## bilayer with MgAl2Se4 on top of ZrSSe
HSE06 with r2SCAN's spin-orbit shift results
remark: unreliable, as it has next to no gap
calculated band gap Eg of ZrSSe: 1.38 eV
calculated band gap Eg of MgAl2Se4: 2.10 eV

## bilayer with CdI2 on top of PbI2
HSE06 with r2SCAN's spin-orbit shift results
calculated band gap Eg of PbI2: 2.54 eV
calculated band gap Eg of CdI2: 3.12 eV

## bilayer with YOI on top of GeSe
HSE06 with r2SCAN's spin-orbit shift results
calculated band gap Eg of GeSe: 1.82 eV
calculated band gap Eg of YOI: 4.44 eV

## SnSb2Te4 on GeS
HSE06 with r2SCAN's spin-orbit shift results
calculated band gap Eg of GeS: 2.38 eV
calculated band gap Eg of SnSb2Te4: 0.585 eV

## bilayer with CaI2 on top of HfS3
HSE06 with r2SCAN's spin-orbit shift results
calculated band gap Eg of HfS3: 1.94 eV
calculated band gap Eg of CaI2: 4.65 eV

## bilayer with HfNBr on top of GaGeTe
HSE06 with r2SCAN's spin-orbit shift results
calculated band gap Eg of GaGeTe: 1.58 eV
calculated band gap Eg of HfNBr: 2.97 eV

## bilayer with HfSeS on top of antimonene
HSE06 with r2SCAN's spin-orbit shift results
calculated band gap Eg of antimonene: 1.47 eV
calculated band gap Eg of HfSeS: 1.41 eV

## bilayer with MgAl2Se4 on top of GaSe
HSE06 with r2SCAN's spin-orbit shift results
calculated band gap Eg of GaSe: 2.98 eV
calculated band gap Eg of MgAl2Se4: 2.10 eV

## bilayer with MoxW1−xSe2 (x = 0.25) on top of PtTeSe
HSE06 with r2SCAN's spin-orbit shift results
calculated band gap Eg of PtTeSe: 1.13 eV
calculated band gap Eg of Mo0.25W0.75Se2: 1.74 eV

## MoS2 on SnSe2
HSE06 with r2SCAN's spin-orbit shift results
calculated band gap Eg of SnSe2: 1.45 eV
calculated band gap Eg of MoS2: 2.07 eV

## bilayer with Mg(OH)2 on top of HfNI
HSE06 with r2SCAN's spin-orbit shift results
calculated band gap Eg of HfNI: 1.37 eV
calculated band gap Eg of Mg(OH)2: 4.69 eV

## PtTeS on MoTeS
HSE06 with r2SCAN's spin-orbit shift results
calculated band gap Eg of MoTeS: 1.49 eV
calculated band gap Eg of PtTeS: 1.23 eV